{"formula": "the reaction CH2CH* → CH2* + CH* on Si-terminated C49-TiSi2(021) (axes a < c < b)", "xc": "RPBE//rev-vdW-DF2", "remark": "not checked against measurements", "ΔE of reaction with adsorbates at infinite separation [eV]": -0.20}
{"formula": "the reaction MoF* → Mo* + F* on Mo(110) precovered with 10.7 F per nm²", "case": "1.12 nm² cell", "xc": "RPBE//rev-vdW-DF2", "remark": "this method puts whole depositions too far uphill; the layer rearranges into a higher form than its reference, and a lower one may exist; the layer has a lower arrangement that the search missed", "ΔE of reaction with adsorbates at infinite separation [eV]": 0.27}
{"formula": "the reaction N(CH3)2* → CH3NCH2* + H* on Si-terminated ZrSi2(021) (axes c < a < b)", "xc": "rev-vdW-DF2", "remark": "not checked against measurements", "ΔE of reaction with adsorbates at infinite separation [eV]": 0.30}
{"formula": "a-SiO2 (4.1 OH/nm²)", "case": "reaction [C8H11O2Si]* + Ru(tmm)(CO)3 → [C8H11O2Si]Ru(tmm)(CO)2* + CO (Ru(tmm)(CO)3 = tricarbonyl(trimethylenemethane)ruthenium) at a full inhibitor layer of trimethoxy(phenyl)silane (bound by SiPh(OMe)3 + H* → SiC8H11O2* + CH4O; 2.1 per nm²), less one molecule per cell,, supercell area of 1.45 nm²", "xc": "HSE06-D3(BJ)//r2SCAN+rVV10", "remark": "not checked against measurements; one patch of a glass that a learned potential made; the reference layer relaxed to a lower form; the separated products may be too high; the slab has a lower form", "ΔE, separated reactants → separated products [eV]": 1.26}
{"formula": "CH3OH* → CH3O* + H* on EtCp-precovered Ru(0001) (1.9 EtCp/nm²)", "case": "A = 1.59 nm²", "xc": "rev-vdW-DF2", "remark": "not checked against measurements", "ΔE of reaction with adsorbates at infinite separation [eV]": -0.74}
{"formula": "ALD surface step Ti(CH3)Cl3* + H* → TiCl3* + CH4* on the Al-terminated γ-TiAl(110) slab", "xc": "RPBE//rev-vdW-DF2", "remark": "this method puts whole depositions too far uphill; may include the slab's own magnetism", "ΔE of reaction with adsorbates at infinite separation [eV]": -0.19}
{"formula": "SiHF* ⟶ SiF* + H* at the Ni-terminated (100) facet of δ-phase Ni2Si (lattice constants b < a < c)", "xc": "RPBE//rev-vdW-DF2", "remark": "not checked against measurements", "ΔE of reaction with adsorbates at infinite separation [eV]": -0.06}
{"formula": "dissociation of adsorbed C2H6 into 2 adsorbed CH3 on the Si-terminated NbSi2(10-12) surface", "xc": "rev-vdW-DF2", "remark": "not checked against measurements", "ΔE of reaction with adsorbates at infinite separation [eV]": -0.67}
{"formula": "Cu (111), bare", "case": "reaction [C4H9S]* + AlMe2(OiPr) → Me* + [C4H9S]AlMe(OiPr) (AlMe2(OiPr) = isopropoxodimethylaluminium) at a full inhibitor layer of butanethiol (bound by BuSH → C4H9S* + ½ H2; 6.1 per nm²), less one molecule per cell,, supercell area of 1.48 nm²", "xc": "rev-vdW-DF2//r2SCAN+rVV10", "remark": "not checked against measurements", "ΔE, separated reactants → adsorbed products [eV]": 0.24}
{"formula": "the reaction SiH3CH2CHCH2* → SiH2CH2CHCH2* + H* on Ni/Si-terminated NiSi(111)", "xc": "rev-vdW-DF2", "remark": "not checked against measurements", "ΔE of reaction with adsorbates at infinite separation [eV]": -0.97}
{"formula": "reaction AlH(CH3)2Cl* + RuCl3* → Ru(CH3)Cl3* + AlH(CH3)Cl* on the Al-terminated RuAl(100) surface", "xc": "optB88-vdW//rev-vdW-DF2", "remark": "this method puts whole depositions too far uphill; a bond is so stretched that an adsorbate may be little more than its pieces", "ΔE of reaction with adsorbates at infinite separation [eV]": -0.28}
{"formula": "the reaction CH3CHC(O)CCHCHC* → CH3CC(O)CCHCHC* + H* on Ir(111)", "xc": "RPBE//rev-vdW-DF2", "remark": "not checked against measurements", "ΔE of reaction with adsorbates at infinite separation [eV]": -0.05}